{"compound": "B3N2P", "space_group": "C222", "system": "at 1.5 GPa", "method": "DFT-r2SCAN", "average volume per atom [A^3/atom]": 8}
{"compound": "AuAlSe2", "space_group": "P42/m", "method": "DFT-PBEsol", "Debye characteristic temperature from elastic data [K]": 120.9}
{"compound": "WMoSn", "space_group": "I4/mmm", "method": "HSE12s", "average volume per atom [A^3/atom]": 18}
{"compound": "NiSi", "space_group": "Pmmn", "system": "lattice fixed to that of NiAl", "method": "DFT-PBEsol", "lowest optical phonon frequency at Γ (imaginary shown as negative) [cm^-1]": 133.9, "electron-phonon coupling constant λ": 0.178, "mean free path of electrons at 300 K [nm]": 14.28}
{"compound": "SrMgAu2In2", "space_group": "P-3m1", "method": "DFT (LDA)", "E_f [eV per atom]": -0.6}
{"compound": "NbCu3", "space_group": "P4/nmm", "method": "DFT-HSE06", "remark": "doubtful", "electronic density of states near the Fermi level (within about 0.2 eV) [states/eV per atom]": 0.340}
{"compound": "HfWN", "space_group": "P31m", "method": "DFT-PBEsol", "average volume per atom [A^3/atom]": 13}
{"compound": "Au2Al2SeS3", "space_group": "P1", "method": "DFT-PBEsol", "E_f [eV per atom]": -0.6}
{"compound": "Rb2CdCl2Br2", "space_group": "I4/mmm", "method": "r²SCAN+D3(BJ)-ATM", "remark": "doubtful", "hole eff. mass (directional harmonic avg.) [m₀]": 5.527}
{"compound": "TiMoSb", "space_group": "I4mm", "method": "DFT-HSE06", "E_f [eV per atom]": -0.2}
{"compound": "NaRb2N", "space_group": "C2", "method": "MACE-MPA-0 (machine-learned potential)", "remark": "doubtful", "lowest optical phonon frequency at Γ (imaginary shown as negative) [cm^-1]": 45.26}
{"compound": "Cd4HgSeTe4", "space_group": "I-4", "method": "DFT-r2SCAN", "hole eff. mass (directional harmonic avg.) [m₀]": 0.175}
{"compound": "CdHg2Mg2Te5", "space_group": "R3m", "method": "DFT-PBEsol", "lowest optical phonon frequency at Γ (imaginary shown as negative) [cm^-1]": 18.05}
{"compound": "TiGe2", "space_group": "P6222", "method": "DFT-HSE06", "lowest optical phonon frequency at Γ (imaginary shown as negative) [cm^-1]": 106.5}
{"compound": "SrCa2SSe2", "space_group": "Immm", "system": "-1.2% biaxial strain in the (001) plane", "method": "DFT (LDA)", "calculated Eg [eV]": 1.8}
{"compound": "RbK2Br3", "space_group": "P-3m1", "method": "GW (G₀W₀@HSE06)", "calculated lowest direct bandgap [eV]": 7.420}